{"formula": "NiSi", "sg": "#62", "case": "MnP structure with b < a < c, under (100) biaxial tension, equal in-plane strains, zero out-of-plane normal stress", "xc": "DFT (r2SCAN)", "Ni–Ni bond length (most elongated bond, biaxial strain ε = 0%) [Å]": 2.686, "Ni–Ni bond length (most elongated bond, biaxial strain ε = 0.8%) [Å]": 2.718, "Ni–Ni bond length (most elongated bond, biaxial strain ε = 2%) [Å]": 2.770, "Ni–Ni bond length (most elongated bond, biaxial strain ε = 4%) [Å]": 2.863, "Ni–Ni bond length (most elongated bond, biaxial strain ε = 5%) [Å]": 2.913, "Ni–Ni bond length (most elongated bond, biaxial strain ε = 6%) [Å]": 2.979}
{"formula": "NiAl", "sg": "#221", "case": "under uniaxial tension along [100], all other stress components relaxed", "xc": "DFT (r2SCAN)", "spacing of the Ni-Ni neighbours stretched most by the load at 0% strain in tension [Å]": 2.860, "spacing of the Ni-Ni neighbours stretched most by the load at 1% strain in tension [Å]": 2.889, "spacing of the Ni-Ni neighbours stretched most by the load at 2.5% strain in tension [Å]": 2.932, "spacing of the Ni-Ni neighbours stretched most by the load at 5% strain in tension [Å]": 3.003, "spacing of the Ni-Ni neighbours stretched most by the load at 7.5% strain in tension [Å]": 3.075, "spacing of the Ni-Ni neighbours stretched most by the load at 10% strain in tension [Å]": 3.146}